DFT results

compound; system; functional; remark; ΔE_ads relative to the clean surface (positive = weaker adsorption) [eV]
OOH on Me-amd-precovered Ru(0001) (3.1 Me-amd/nm²); 1.59 nm² cell, Me-amd: N,N'-dimethylacetamidinate; r2SCAN+rVV10//rev-vdW-DF2; "the same calculation in rev-vdW-DF2 missed its lab check on clean surfaces; an adsorbed state may be short-lived; a bond is so stretched that an adsorbate may be little more than its pieces; includes a transfer of charge that depends on the cell, and is probably overstated; the clean surface was searched harder than the layer; the clean surface's cell may differ in width"; 0.19